At the HSE06 on r²SCAN geometries level, an In atom (neighbours O at 2.13, 2.15, 2.15, 2.24, 2.29 and 2.50 Å; nearest metal Ga at 3.09 Å; 2.07 Å from the defect) at an O vacancy (charge +1; the missing O was bonded to 1 In, 1 Ga and 2 Zn; nearest metals Ga at 2.0 Å, In at 2.1 Å, Zn at 2.7 Å, Zn at 2.8 Å and In at 3.3 Å) in InGaZnO4 (amorphous, low density, 4.75 g/cm³) (remark: a learned potential made the glass; this form is never the stable one in HSE06) shows a s-projected atomic spin population (PAW sphere) of 0.004 electrons, a np↑ − np↓ within the atomic PAW sphere of 0.001 electrons and a d contribution to the atomic spin moment inside the PAW sphere of 0.001 electrons.
According to LAK on r²SCAN geometries, an O atom (neighbours Zn at 2.01 Å (which has 5 O), In at 2.15 Å (6 O), In at 2.22 Å (4 O), In at 2.28 Å (6 O); 3.53 Å from the defect) at an O vacancy holding one H (charge 0; as H on metal; the missing O was bonded to 1 In, 1 Ga and 1 Zn; nearest metals Ga at 1.9 Å, Zn at 2.0 Å, In at 2.1 Å, In at 3.2 Å and In at 3.2 Å) in a-InGaZnO (In:Ga:Zn = 2:3:1) (remark: a learned potential made the glass; it may ionize in a larger cell; this form is never the stable one in HSE06) has a s-projected atomic spin population (PAW sphere) of 0.011 electrons and a np↑ − np↓ within the atomic PAW sphere of 0.060 electrons.
According to r2SCAN, a Zn atom (neighbours O at 1.93, 1.96 and 2.00 Å; nearest metal Zn at 2.86 Å; 1.95 Å from the defect) at an O vacancy with one H 3.9 Å away (charge 0; as H on metal; the missing O was bonded to 1 In and 3 Zn; the metals nearest to the vacant site are In at 1.9 Å, Zn at 1.9 Å, In at 2.4 Å, In at 2.6 Å and Zn at 3.2 Å) in non-crystalline In-Zn oxide of metal composition In:Zn = 1:2 (remark: a learned potential made the glass; it may ionize in a larger cell; this form is never the stable one in HSE06) has a s-projected atomic spin population (PAW sphere) of 0.047 electrons, a np↑ − np↓ within the atomic PAW sphere of 0.043 electrons and a d contribution to the atomic spin moment inside the PAW sphere of 0.001 electrons.
According to HSE06 on r²SCAN geometries, an In atom (neighbours O at 2.14, 2.14, 2.17, 2.20, 2.25 and 2.25 Å; nearest metal Zn at 2.89 Å; 5.0 Å from the defect) at an O vacancy holding one H (charge 0; as H on metal; the missing O was bonded to 1 In, 1 Ga and 1 Zn; nearest metals Zn at 1.7 Å, Ga at 1.8 Å, In at 2.3 Å, Zn at 3.4 Å and Zn at 3.5 Å) in a-InGaZnO (In:Ga:Zn = 5:1:6) (remark: a learned potential made the glass; it may ionize in a larger cell; this form is never the stable one in HSE06) has a s-projected atomic spin population (PAW sphere) of 0.003 electrons, a np↑ − np↓ within the atomic PAW sphere of 0.004 electrons and a d contribution to the atomic spin moment inside the PAW sphere of 0.002 electrons.
According to LAK on r²SCAN geometries, an O atom (neighbours Ga at 1.85 Å (which has 3 O), In at 2.15 Å (5 O), In at 2.32 Å (5 O), In at 2.34 Å (5 O); 2.86 Å from the defect) at an O vacancy holding one H (charge 0; as H on metal; the missing O was bonded to 2 In and 2 Zn; nearest metals Zn at 1.8 Å, In at 2.1 Å, Zn at 2.5 Å, In at 2.5 Å and Zn at 3.7 Å) in a-InGaZnO (In:Ga:Zn = 3:1:1) (remark: a learned potential made the glass; it may ionize in a larger cell; this form is never the stable one in HSE06) has a s-projected atomic spin population (PAW sphere) of 0.007 electrons and a np↑ − np↓ within the atomic PAW sphere of 0.045 electrons.
According to HSE06 on r²SCAN geometries, an In atom (neighbours O at 2.09, 2.11, 2.15, 2.23 and 2.25 Å; nearest metal Zn at 3.19 Å; 4.91 Å from the defect) at an O vacancy holding one H (charge 0; as H on metal; the missing O was bonded to 1 In and 2 Ga; nearest metals Ga at 1.7 Å, Ga at 1.9 Å, In at 2.4 Å, Ga at 3.4 Å and Zn at 3.5 Å) in a-InGaZnO (In:Ga:Zn = 1:4:1) (remark: a learned potential made the glass; it may ionize in a larger cell; this form is never the stable one in HSE06) has a s-projected atomic spin population (PAW sphere) of 0.007 electrons, a np↑ − np↓ within the atomic PAW sphere of 0.002 electrons and a d contribution to the atomic spin moment inside the PAW sphere of 0.002 electrons.
At the r2SCAN level, a Ga atom (neighbours O at 1.80, 1.85, 1.98 and 2.07 Å; nearest metal Ga at 2.73 Å; 4.94 Å from the defect) at an O vacancy (charge +1; the missing O was bonded to 3 Ga; nearest metals Ga at 2.1 Å, Ga at 2.5 Å, Ga at 2.6 Å, Zn at 2.7 Å and Ga at 3.5 Å) in a-InGaZnO (In:Ga:Zn = 1:3:2) (remark: a learned potential made the glass; this form is never the stable one in HSE06) shows a s-projected atomic spin population (PAW sphere) of 0.025 electrons, a np↑ − np↓ within the atomic PAW sphere of 0.050 electrons and a d contribution to the atomic spin moment inside the PAW sphere of 0.016 electrons.
According to LAK on r²SCAN geometries, a Ga atom (neighbours O at 1.85, 1.87, 1.89, 1.97 and 2.12 Å; nearest metal Ga at 3.00 Å; 4.21 Å from the defect) at an O vacancy with one H 2.1 Å away (charge 0; as H on metal; the missing O was bonded to 2 Ga; the metals nearest to the vacant site are Ga at 1.2 Å, Ga at 2.2 Å, Ga at 3.2 Å, Ga at 3.5 Å and Ga at 3.5 Å) in amorphous Ga2O3 (remark: a learned potential made the glass; this form is never the stable one in HSE06) has a s-projected atomic spin population (PAW sphere) of 0.001 electrons, a np↑ − np↓ within the atomic PAW sphere of 0.001 electrons and a d contribution to the atomic spin moment inside the PAW sphere of 0.001 electrons.
According to LAK on r²SCAN geometries, an In atom (neighbours O at 2.06, 2.07, 2.10, 2.15 and 2.34 Å; nearest metal Ga at 2.97 Å; 4.13 Å from the defect) at an O vacancy with one H 3.1 Å away (charge 0; as H on metal; the missing O was bonded to 1 In, 1 Ga and 2 Zn; the metals nearest to the vacant site are Zn at 1.9 Å, In at 2.2 Å, In at 2.4 Å, Ga at 2.7 Å and Ga at 3.4 Å) in a-InGaZnO (In:Ga:Zn = 4:2:3) (remark: a learned potential made the glass; it may ionize in a larger cell; this form is never the stable one in HSE06) has a s-projected atomic spin population (PAW sphere) of 0.004 electrons, a np↑ − np↓ within the atomic PAW sphere of 0.002 electrons and a d contribution to the atomic spin moment inside the PAW sphere of 0.001 electrons.
According to r2SCAN, a Zn atom (neighbours O at 2.04, 2.06, 2.09, 2.16 and 2.19 Å; nearest metal Ga at 2.93 Å; 5.68 Å from the defect) at an O vacancy holding one H (charge 0; as H on metal; the missing O was bonded to 2 Ga and 1 Zn; nearest metals Ga at 1.8 Å, Ga at 2.0 Å, Zn at 2.4 Å, Ga at 3.6 Å and Ga at 3.6 Å) in non-crystalline Ga-Zn oxide of metal composition Ga:Zn = 2:1 (remark: a learned potential made the glass; it may ionize in a larger cell; this form is never the stable one in HSE06) has a s-projected atomic spin population (PAW sphere) of 0.009 electrons, a np↑ − np↓ within the atomic PAW sphere of 0.004 electrons and a d contribution to the atomic spin moment inside the PAW sphere of 0.002 electrons.
According to r2SCAN, an H atom (neighbours Ga at 1.63 Å (which has 4 O), Zn at 1.91 Å (4 O); nearest O at 2.35 and 2.44 Å) at an O vacancy with one H 3.2 Å away (charge 0; as H on metal; the missing O was bonded to 2 Ga and 1 Zn; the metals nearest to the vacant site are Ga at 1.8 Å, In at 1.9 Å, Zn at 1.9 Å, Ga at 3.2 Å and Ga at 3.3 Å) in a-InGaZnO (In:Ga:Zn = 2:1:1) (remark: a learned potential made the glass; this form is never the stable one in HSE06) has a s-projected atomic spin population (PAW sphere) of 0.002 electrons.
According to HSE06 on r²SCAN geometries, a Zn atom (neighbours O at 1.96, 1.99 and 2.04 Å; nearest metal Zn at 2.79 Å; 5.29 Å from the defect) with the most spin in its sphere at an O vacancy holding one H (charge 0; as H on metal; the missing O was bonded to 4 Zn; nearest metals Zn at 1.9 Å, Zn at 2.1 Å, Zn at 2.1 Å, Zn at 2.7 Å and Zn at 3.3 Å) in amorphous In-Zn oxide (In:Zn = 1:3) (remark: a learned potential made the glass; the structure isn't a minimum in HSE06; it may ionize in a larger cell; this form is never the stable one in HSE06) has a s-projected atomic spin population (PAW sphere) of 0.098 electrons, a np↑ − np↓ within the atomic PAW sphere of 0.065 electrons and a d contribution to the atomic spin moment inside the PAW sphere of -0.005 electrons.
At the HSE06 on r²SCAN geometries level, an O atom (neighbours Ga at 1.84 Å (which has 4 O), Ga at 1.85 Å (3 O), Zn at 1.95 Å (4 O); 2.91 Å from the defect) at an O vacancy with one H 2.5 Å away (charge 0; as H on metal; the missing O was bonded to 1 In, 1 Ga and 2 Zn; the metals nearest to the vacant site are Ga at 1.8 Å, Zn at 2.1 Å, In at 2.4 Å, Zn at 2.5 Å and Ga at 3.3 Å) in a-InGaZnO (In:Ga:Zn = 1:1:4) (remark: a learned potential made the glass; this form is never the stable one in HSE06) shows a s-projected atomic spin population (PAW sphere) of 0.004 electrons and a np↑ − np↓ within the atomic PAW sphere of 0.058 electrons.
At the LAK on r²SCAN geometries level, an In atom (neighbours O at 2.10, 2.11, 2.12, 2.13, 2.21 and 2.40 Å; nearest metal Ga at 3.13 Å; 4.81 Å from the defect) at an O vacancy (charge +1; the missing O was bonded to 1 In and 2 Ga; nearest metals Ga at 1.6 Å, In at 1.8 Å, Ga at 2.6 Å, Ga at 3.3 Å and In at 3.4 Å) in non-crystalline In-Ga oxide of metal composition In:Ga = 1:2 (remark: a learned potential made the glass; this form is never the stable one in HSE06) shows a s-projected atomic spin population (PAW sphere) of 0.002 electrons, a np↑ − np↓ within the atomic PAW sphere of 0.002 electrons and a d contribution to the atomic spin moment inside the PAW sphere of 0.001 electrons.
At the LAK on r²SCAN geometries level, an In atom (neighbours O at 2.10, 2.15, 2.16, 2.19, 2.36 and 2.36 Å; nearest metal In at 3.12 Å; 4.72 Å from the defect) at an O vacancy with one H 3.2 Å away (charge 0; as H on metal; the missing O was bonded to 4 In; the metals nearest to the vacant site are In at 1.9 Å, In at 2.0 Å, In at 2.4 Å, In at 3.8 Å and In at 3.8 Å) in amorphous In-Ga oxide (In:Ga = 3:1) (remark: a learned potential made the glass; it may ionize in a larger cell; this form is never the stable one in HSE06) shows a s-projected atomic spin population (PAW sphere) of 0.005 electrons, a np↑ − np↓ within the atomic PAW sphere of 0.002 electrons and a d contribution to the atomic spin moment inside the PAW sphere of 0.001 electrons.
At the HSE06 on r²SCAN geometries level, an In atom (neighbours O at 2.09, 2.12, 2.14, 2.16 and 2.37 Å; nearest metal Ga at 3.08 Å; 4.77 Å from the defect) at an O vacancy with one H 4.7 Å away (charge 0; as H on metal; the missing O was bonded to 1 In and 2 Zn; the metals nearest to the vacant site are In at 1.6 Å, Zn at 2.2 Å, Zn at 2.4 Å, Zn at 3.1 Å and Ga at 3.4 Å) in a-InGaZnO (In:Ga:Zn = 1:1:2) (remark: a learned potential made the glass; it may ionize in a larger cell; this form is never the stable one in HSE06) shows a s-projected atomic spin population (PAW sphere) of 0.009 electrons, a np↑ − np↓ within the atomic PAW sphere of 0.004 electrons and a d contribution to the atomic spin moment inside the PAW sphere of 0.001 electrons.
According to LAK on r²SCAN geometries, an H atom (neighbours Ga at 1.58 Å (which has 4 O); nearest O at 2.60 and 2.62 Å) at an O vacancy with one H 2.1 Å away (charge 0; as H on metal; the missing O was bonded to 3 Ga; the metals nearest to the vacant site are Ga at 1.7 Å, Ga at 2.2 Å, Ga at 2.4 Å, Ga at 3.2 Å and Ga at 3.4 Å) in amorphous In-Ga oxide (In:Ga = 1:5) (remark: a learned potential made the glass; this form is never the stable one in HSE06) has a s-projected atomic spin population (PAW sphere) of 0.011 electrons.
According to LAK on r²SCAN geometries, a Zn atom (neighbours O at 1.87, 1.95, 1.98 and 1.99 Å; nearest metal Zn at 2.59 Å; 2.16 Å from the defect) at an O vacancy with one H 3.8 Å away (charge 0; as H on metal; the missing O was bonded to 2 In and 1 Zn; the metals nearest to the vacant site are Zn at 1.6 Å, Ga at 1.8 Å, Zn at 2.2 Å, Zn at 3.1 Å and In at 3.1 Å) in a-InGaZnO (In:Ga:Zn = 2:1:2) (remark: a learned potential made the glass; this form is never the stable one in HSE06) has a s-projected atomic spin population (PAW sphere) of -0.003 electrons, a np↑ − np↓ within the atomic PAW sphere of -0.003 electrons and a d contribution to the atomic spin moment inside the PAW sphere of 0.003 electrons.
At the r2SCAN level, a Ga atom (neighbours O at 1.85, 1.89 and 1.92 Å; H at 1.56 Å; nearest metal In at 3.05 Å; 1.56 Å from the defect) at an O vacancy holding one H (charge 0; as H on metal; the missing O was bonded to 2 In and 1 Ga; nearest metals In at 2.1 Å, Ga at 2.2 Å, In at 2.4 Å, Zn at 3.8 Å and In at 3.9 Å) in amorphous In-Ga-Zn oxide (In:Ga:Zn = 10:1:1) (remark: a learned potential made the glass; it may ionize in a larger cell; this form is never the stable one in HSE06) shows a s-projected atomic spin population (PAW sphere) of 0.005 electrons, a np↑ − np↓ within the atomic PAW sphere of 0.007 electrons and a d contribution to the atomic spin moment inside the PAW sphere of 0.003 electrons.
According to HSE06 on r²SCAN geometries, an O atom (neighbours Ga at 1.85 Å (which has 4 O), Zn at 1.89 Å (2 O), Zn at 1.90 Å (4 O); 3.25 Å from the defect) at an O vacancy with one H 4.0 Å away (charge 0; as H on metal; the missing O was bonded to 1 Ga and 3 Zn; the metals nearest to the vacant site are Zn at 1.6 Å, Zn at 1.7 Å, Zn at 1.8 Å, Zn at 3.5 Å and Zn at 3.5 Å) in a-InGaZnO (In:Ga:Zn = 1:3:6) (remark: a learned potential made the glass; this form is never the stable one in HSE06) has a s-projected atomic spin population (PAW sphere) of 0.006 electrons and a np↑ − np↓ within the atomic PAW sphere of 0.040 electrons.
According to LAK on r²SCAN geometries, an O atom (neighbours Ga at 1.84 Å (which has 3 O), Ga at 1.84 Å (4 O), Ga at 1.92 Å (5 O); 3.07 Å from the defect) at an O vacancy (charge +1; the missing O was bonded to 2 Ga and 1 Zn; nearest metals Ga at 1.6 Å, Ga at 2.0 Å, Zn at 2.4 Å, Zn at 3.1 Å and Zn at 3.2 Å) in non-crystalline Ga-Zn oxide of metal composition Ga:Zn = 1:1 (remark: a learned potential made the glass; this form is never the stable one in HSE06) has a s-projected atomic spin population (PAW sphere) of 0.005 electrons and a np↑ − np↓ within the atomic PAW sphere of 0.059 electrons.
At the r2SCAN level, a Zn atom (neighbours O at 1.92, 1.94, 1.95 and 1.98 Å; nearest metal Zn at 2.90 Å; 4.97 Å from the defect) at an O vacancy holding one H (charge 0; as H on metal; the missing O was bonded to 1 Ga and 2 Zn; nearest metals Zn at 1.6 Å, Ga at 1.9 Å, Zn at 1.9 Å, Zn at 3.1 Å and Zn at 3.5 Å) in non-crystalline Ga-Zn oxide of metal composition Ga:Zn = 1:5 (remark: a learned potential made the glass; it may ionize in a larger cell; this form is never the stable one in HSE06) shows a s-projected atomic spin population (PAW sphere) of 0.004 electrons, a np↑ − np↓ within the atomic PAW sphere of 0.004 electrons and a d contribution to the atomic spin moment inside the PAW sphere of 0.004 electrons.